| Crystal | Case | Method | ⟨d(Cd–Cl)⟩ [Å] | Average Cd–OH bond length [Å] | Mean cadmium–oxygen distance for inner-sphere water ligands [Å] | Total number of HBs donated to the outer solvating waters | Hydrogen-bond number NHB (donor: outer waters, acceptor: solute) |
|---|---|---|---|---|---|---|---|
| aqueous [CdCl3(OH)(H2O)]²⁻ | trigonal bipyramidal, singlet | B3LYP-D4/C-PCM with 12 explicit outer waters | 2.610 | 2.193 | 2.505 | 3 | 11 |